Task: estimate the SevenNet-l3i5 (machine-learned potential) result for Ge at the Ga position (Ge_Ga) (next to 1 P and 3 Sb) in Ga8P3As2Sb3 (P3m1, no. 156) (1 of 24 replaced).
Answer: ΔE_sub 0.60 eV

Task: estimate the SevenNet-l3i5 (machine-learned potential) result for Sn substituting for In in Ag5ZnIn (P4/mmm) (1 in 4).
Answer: ΔE_sub 0.13 eV

Q: What does DFT-r2SCAN give for Hg at the In position (Hg_In) in Ni3AuInBi (P3m1, no. 156) (1 of 6 replaced)?
A: The ΔE_sub is 0.68 eV.

Q: What does DFT (LDA) give for In at the Al position (In_Al) in ScAl2Si (P4/mmm, no. 123) (1 of 16 replaced) (remark: doubtful: it includes the strain energy of another functional's geometry)?
A: The ΔE_sub is 0.44 eV.

Task: estimate the DFT-PBEsol result for O substituting for N (next to 2 Nb, 1 Ti and 3 W) in TiNbW2N4 (Amm2) (1 in 12).
Answer: ΔE_sub 0.05 eV

Task: estimate the PET-OMat-S (machine-learned potential) result for Cl at a substitutional site (Cl_C) in rhombohedral graphite (carbon) (1 of 50 replaced) (remark: doubtful: it includes the strain energy of another functional's geometry).
Answer: ΔE_sub 7.19 eV

Q: What does r²SCAN+SOC give for Hf at the Ti position (Hf_Ti) (14-fold site) in Ti5Si4 (P41212, no. 92) (1 of 20 replaced) (remark: doubtful: it includes the strain energy of another functional's geometry)?
A: The ΔE_sub is 0.46 eV.

Q: What does DFT-HSE06 give for Y at the La position (Y_La) (next to 12 Al and 4 Ga) in La2GaAl7 (P4mm, no. 99) (1 of 8 replaced)?
A: The ΔE_sub is 0.69 eV.

Q: What does DFT-HSE06 give for Si at the Al position (Si_Al) in NaAlI4 (sodium tetraiodoaluminate) (I-4, no. 82) (1 of 8 replaced)?
A: The ΔE_sub is 3.01 eV.

Task: estimate the DFT-PBEsol result for S substituting for Se (site 2 of 6) in Bi3InSe6 (P21/m) (1 in 24).
Answer: ΔE_sub -0.02 eV

Task: estimate the r²SCAN+rVV10 result for Ti at the Mn position (Ti_Mn) in Cu2Sb-type manganese aluminum germanide (P4/nmm, no. 129) (1 of 8 replaced).
Answer: ΔE_sub -0.46 eV

Q: What does DFT-HSE06 give for Re substituting for Mn (next to 6 Al and 6 Mn) in gamma2-Mn5Al8 (R3m) (1 in 10)?
A: The ΔE_sub is -0.53 eV.

Task: estimate the DFT-r2SCAN result for Ga at the In position (Ga_In) in Au5In (P4/mmm, no. 123) (1 of 4 replaced).
Answer: ΔE_sub 0.26 eV

Q: What does DFT (LDA) give for Cl at the S position (Cl_S) in LaCu2Bi2S2O4 (C2/m, no. 12) (1 of 8 replaced) (remark: doubtful: it includes the strain energy of another functional's geometry)?
A: The ΔE_sub is -1.00 eV.

Task: estimate the r²SCAN+D3(BJ)-ATM result for F at the O position (F_O) (next to 1 P) in Y2VPO8 (I-4m2, no. 119) (1 of 24 replaced).
Answer: ΔE_sub 1.11 eV

Q: What does MACE-MPA-0 (machine-learned potential) give for As at the Cu position (As_Cu) in La2Cu2O5 (Pbam, no. 55) (1 of 8 replaced)?
A: The ΔE_sub is -0.68 eV.

Q: What does MS-PBEl give for Sn substituting for In (site 2 of 5) in Sr2MgIn7 (P-4m2) (1 in 28) (remark: doubtful: it includes the strain energy of another functional's geometry)?
A: The ΔE_sub is 0.23 eV.

Q: What does DFT-PBEsol give for W at the vanadium position (W_V) in Ta5VCN5 (P3m1, no. 156) (1 of 4 replaced)?
A: The ΔE_sub is 1.05 eV.

Task: estimate the DFT-PBEsol result for Bi substituting for Sb in Ba2Mg4Sn3Sb (P-4m2) (1 in 4).
Answer: ΔE_sub 0.19 eV

Q: What does WC give for Bi at the Cu position (Bi_Cu) in stannite CZGS (I-42m, no. 121) (1 of 10 replaced) (remark: doubtful: it includes the strain energy of another functional's geometry)?
A: The ΔE_sub is 2.89 eV.

Q: What does DFT-PBEsol give for Zn at the Au position (Zn_Au) in AuCu4Sn3 (Pmm2, no. 25) (1 of 4 replaced)?
A: The ΔE_sub is -0.04 eV.

Q: What does DFT-r2SCAN give for Fe at the Ni position (Fe_Ni) in Heusler VNi2Al (1 of 16 replaced) (remark: doubtful)?
A: The ΔE_sub is 0.18 eV.

Task: estimate the DFT-r2SCAN result for Sn at the Ga position (Sn_Ga) in AgGa2AsSe2 (I-4m2, no. 119) (1 of 10 replaced).
Answer: ΔE_sub 1.33 eV

Q: What does optB88-vdW give for Sb at the Ge position (Sb_Ge) in GeAs2Te4 (R-3m, no. 166) (1 of 4 replaced) (remark: doubtful: it includes the strain energy of another functional's geometry)?
A: The ΔE_sub is 0.41 eV.